First-principles data

r2SCAN+rVV10 predicts that the tetragonal ordered Cd0.75Zn0.25Te (110) surface (I-42m) (CdZnTe2 termination above Te and, on the other side, Te termination above 2 Cd) has an average surface energy of the two slab faces of 0.38 J m-2 and a directionally averaged mean tensile surface stress f of 0.3 N/m.
DFT (r2SCAN) gives the monoclinic ScPd2Zn2 (100) surface (C2/m) (Sc termination above Pd and, on the other side, Pd termination above 2 Zn) an average surface energy of the two slab faces of 1.40 J m-2 and a directionally averaged mean tensile surface stress f of 1.0 N/m.
r2SCAN+rVV10 predicts that the (001) surface of La5AuSe4 (Immm) (ending in half a plane of LaSe over LaSe, LaSe and LaAu and, on the other side, ending in half a plane of LaSe over LaSe and LaAu) has an average surface energy of the two slab faces of 1.03 J m-2 and a directionally averaged mean tensile surface stress f of 0.9 N/m.
DFT (r2SCAN) gives the hexagonal Ce3AlTiS7 (10-11) surface (P63) (half a plane of S termination above Ce and Ti and, on the other side, half a plane of S termination above S) an average surface energy of the two slab faces of 0.84 J m-2 and a directionally averaged mean tensile surface stress f of 0.4 N/m.
DFT (r2SCAN) gives the monoclinic Mg5Al7O16 (010) surface (P2/m) (2 O termination above 2 Al and, on the other side, Mg3AlO4 termination above 2 O) an average surface energy of the two slab faces of 1.91 J m-2 and a directionally averaged mean tensile surface stress f of -0.1 N/m.
DFT (r2SCAN) predicts that the (110) surface of Zr2Ni7 (C2/m) (ending in Zr over Ni and Ni and, on the other side, ending in Ni over Zr, Ni and Ni) has an average surface energy of the two slab faces of 2.49 J m-2 and a directionally averaged mean tensile surface stress f of 1.4 N/m.
DFT (r2SCAN) predicts that the (01-12) surface of Mg2PtZn3 (R-3m) (ending in 2 Zn over Mg and, on the other side, ending in Mg over PtZn) has an average surface energy of the two slab faces of 1.28 J m-2 and a directionally averaged mean tensile surface stress f of 1.3 N/m.
DFT (r2SCAN) gives the δ1-MoN (10-11) surface (N termination above Mo and, on the other side, Mo termination above N) an average surface energy of the two slab faces of 1.79 J m-2 and a directionally averaged mean tensile surface stress f of 3.9 N/m.
DFT (r2SCAN) gives the hexagonal CaLa5In3 (0001) surface (P-62m) (2 La termination above La3In3 and, on the other side, Ca termination above La3In3) an average surface energy of the two slab faces of 0.85 J m-2 and a directionally averaged mean tensile surface stress f of 0.6 N/m.
DFT (r2SCAN) predicts that the (001) surface of Nb7P4 (C2/m) (ending in half a plane of Nb over NbP and, on the other side, ending in half a plane of Nb over Nb and Nb) has an average surface energy of the two slab faces of 2.20 J m-2 and a directionally averaged mean tensile surface stress f of 1.2 N/m.
r2SCAN+U predicts that the (110) surface of MgGaVO4 (Imma) (ending in half a plane of Ga over MgVO4) has an average surface energy of the two slab faces of 1.49 J m-2, a position of filled surface states above the valence band edge of 0.29 eV, a lowest empty surface level below the bottom of the conduction band of 0.39 eV and a directionally averaged mean tensile surface stress f of 0.6 N/m.
DFT (r2SCAN) predicts that the tetragonal Zr6CON (001) surface (P42nm) (Zr2N termination above Zr2C and, on the other side, Zr2O termination above Zr2C) has an average surface energy of the two slab faces of 2.09 J m-2 and a directionally averaged mean tensile surface stress f of 0.6 N/m.